Q: What does HSE give for a complex of a hydrogen interstitial and substitutional lanthanum on the hafnium site in monoclinic HfO2 (charge +1, spin 1/2, about C1 symmetry, nucleus: Hf with 7 O at 2.02 to 2.28 Å, 3.91 Å from the atom with the most spin) (remark: the isotropic part lacks core polarization)?
A: The principal ¹⁷⁷Hf hyperfine value (smallest in size) is 1.18 MHz, the principal ¹⁷⁷Hf hyperfine value (middle in size) is 1.29 MHz and the principal ¹⁷⁷Hf hyperfine value (largest in size) is 11.1 MHz.